Calculated properties

Q: What does r2SCAN give for orthorhombic manganese carbodiimide (space group Pnnm)?
A: The largest atomic moment is 4.23 μB, the magnetisation is 0.00 T and the lead of parallel spins over the best other order is -71 meV per magnetic atom.

Task: estimate the r²SCAN+U result for Ni5Cr2O8 (space group Immm).
Answer: magnetic moment 0.13 μB/atom

Q: What does r2SCAN give for trigonal Na2PtC2 (space group P-3m1)?
A: The volume is 18.1 Å³/atom.

Task: estimate the HSE06 result for tetragonal RbPb2AuO4 (space group P4mm).
Answer: magnetic moment 0.00 μB/atom

Q: What does r2SCAN give for orthorhombic CuMnFeO4 (space group Imma)?
A: The volume is 10.6 Å³/atom.

Task: estimate the r²SCAN+rVV10 result for tetragonal Cs2NaSbF6 (space group P4/nmm).
Answer: bulk modulus 28 GPa

Task: estimate the HSE06 result for FeSb2O4 (space group P42/mbc).
Answer: band gap by HSE06 1.52 eV

Task: estimate the r2SCAN result for tetragonal Zr4CoSi (space group I422).
Answer: volume 19.0 Å³/atom